* cadmium cobalt fluoride CdCo2F6 (P-31m): GGA-PBEsol Voigt–Reuss–Hill shear modulus 19.82 GPa, modulus of elasticity (Hill average) 55.41 GPa, C11 108.0 GPa, C12 82.68 GPa, C13 82.21 GPa, C33 102.8 GPa
* platinum tin sulfide PtSnS (Pca2_1), (100) facet, thickness t = 15.3 Å: HSE06 hybrid DFT E_vac − E_CBM 4.5 eV
* alpha-osmium tetraphosphide, substitutional Co on the Os site (Co_Os), on 1 of 6 sublattice sites: r2SCAN meta-GGA (remark: doubtful: the moment doesn't fit the electron count, so bands are partly filled on this k-mesh) total spin magnetic moment of the cell 0.583 μ_B, maximum site-projected spin moment 0.491 μ_B
* K6O2Se (P-31m), (11-20) surface, 6.9 Å film: r2SCAN meta-GGA surface energy per unit area 0.2 J/m²
* RuRh4 (I4/m), (001) surface, 7.5 Å film: GGA-PBEsol electron work function 5.2 eV
* yttrium scandium indium nitride Y3Sc2InN6 (C2/m), (100) facet, thickness t = 15.0 Å: TM E_vac − E_CBM 2.9 eV
* Sr3Pd7In2 intermetallic (R-3m), substitutional Na on the Sr site (Na_Sr) (20-fold site), on 1 of 12 sublattice sites: rMS-RPBEl DOS within ~0.4 eV of EF 0.423 states/eV per atom
* lithium barium indium chloride LiBaInCl6 (P312), substitutional Se on the Cl site (Se_Cl), 5.56% Se substitution: r2SCAN+rVV10 total spin magnetic moment of the cell 1 μ_B, maximum site-projected spin moment 0.640 μ_B
* In2Ga5AlP8 (P3m1), neutral P vacancy (site 3 of 8), 48-atom cell, from the pure elements: r2SCAN meta-GGA defect formation energy 2.0 eV
* Pb3Mg5S4Se2Te2 (I4mm): r2SCAN meta-GGA DOS within ~0.4 eV of EF 0.013 states/eV per atom
* Rb2LiCrI6, (10-10) film, about 14 Å thick (on the ordered crystal's own axes), with Br for the outermost I: r2SCAN meta-GGA E_vac − E_CBM 4.0 eV
* SnSi3CGe3 (Pmm2), substitutional Al on the Si site (Al_Si) (next to 2 C), 16.7% Al substitution: r2SCAN meta-GGA DOS within ~0.4 eV of EF 0.132 states/eV per atom
* Hg2Ag4SiGeS8 (Pm): MACE-MPA-0 (machine-learned potential) bulk modulus K 50 GPa
* Ti5Rh3 intermetallic (P6_3/mcm), substitutional Zr on the Ti site (Zr_Ti) (8-fold site), on 1 of 20 sublattice sites: MS-PBEl (remark: doubtful: it includes the strain energy of another functional's geometry) substitutional energy 0.5 eV
* TiMn7In intermetallic (Imm2): GGA-PBEsol (remark: doubtful) mean atomic volume 12 Å³/atom
* InAlTe3 (R3m): HSE06 hybrid DFT (remark: doubtful: the result may have an error that comes from the set-up or the analysis) DOS within ~0.4 eV of EF 0.207 states/eV per atom
* Sn4TiS5Se5, neutral Se-site vacancy (V_Se) (site 4 of 5) in a sheet, 30-atom cell, chemical potentials of the pure elements: r2SCAN+D3(BJ)-ATM defect formation energy 1.5 eV
* magnesium aluminum oxide (I4_1/amd), substitutional Pd on the Mg site (Pd_Mg), on 1 of 4 sublattice sites: HSE06 hybrid DFT (remark: doubtful: the run may have ended in a false, metastable or unconverged electronic or spin state) theoretical largest eigenvalue gap in the neighborhood of the Fermi level 2.060 eV, theoretical E_LUMO − E_HOMO 0.000 eV
* indium aluminum nitride In7AlN8 (P3m1), neutral In-site vacancy (V_In) (site 3 of 7), simulation box of 48 atoms: B3PW91 (remark: doubtful) theoretical largest eigenvalue gap in the neighborhood of the Fermi level 0.804 eV, theoretical E_LUMO − E_HOMO 0.804 eV
* Ag2Zn3Al2 intermetallic (C2/m), neutral B interstitial (B_i), 28-atom cell, chemical potentials of the pure elements: HSE06 hybrid DFT (remark: doubtful: it includes the strain energy of another functional's geometry) defect formation energy 1.8 eV
* strontium palladium arsenide Sr2Pd4As3 (I-4m2), substitutional Au on the Pd site (Au_Pd) (3-fold site), on 1 of 20 sublattice sites: r2SCAN+SOC DOS within ~0.4 eV of EF 0.375 states/eV per atom
* Fe2CoNi4 intermetallic (R3m), (11-20) facet, thickness t = 3.7 Å: GGA-PBEsol total magnetic moment per atom 1.5 μB/atom
* MnPdAl2 intermetallic (P4/mmm): DFT-LDA DOS within ~0.2 eV of EF 0.510 states/eV per atom, average Fermi velocity 3.936 10⁵ m/s, degree of spin polarisation around EF -49.32 %, maximum site-projected spin moment 1.918 μ_B
* lithium magnesium cobalt oxide Li9Mg2CoO3 (P-3m1): r2SCAN-L DOS within ~0.4 eV of EF 0.401 states/eV per atom, degree of spin polarisation around EF -43.94 %, maximum site-projected spin moment 1.716 μ_B
* strontium calcium phosphide Sr2CaP4 (Fdd2), (010) facet, thickness t = 12.8 Å: r2SCAN meta-GGA surface energy per unit area 0.6 J/m²
* Ba4Ta2O9 (P63/m), Br substituting for O (4-fold site), 1 in 18: TASK total spin magnetic moment of the cell 1.026 μ_B
* rhombohedral double perovskite TaBiBa2O6, neutral Ta antisite on the Bi site (Ta_Bi), 40-atom cell, chemical potentials of the pure elements: GGA-PBEsol (remark: doubtful) defect formation energy -1.9 eV
* Ti3TaIn2 intermetallic (P4/mmm), (110) facet, thickness t = 4.6 Å: GGA-PBEsol surface energy per unit area 1.8 J/m²
* RbAg3Se2 (C2/m), (110) surface, 8.3 Å film: r2SCAN+SOC theoretical band-gap energy 1.7 eV
* cesium zinc silicide Cs2ZnSi (Cmcm), (010) facet, thickness t = 19.4 Å: r2SCAN+SOC (remark: doubtful: it includes the strain energy of another functional's geometry) surface energy per unit area 0.4 J/m²
* β1-trinickel silicide(311), thickness t = 7.3 Å: r2SCAN meta-GGA surface energy per unit area 2.5 J/m²
* scandium zinc silicide Sc2Zn3Si (Fmmm), neutral Sc-site vacancy (V_Sc) (next to 2 Sc, 4 Si and 8 Zn), simulation box of 36 atoms: GGA-PBEsol DOS within ~0.4 eV of EF 0.530 states/eV per atom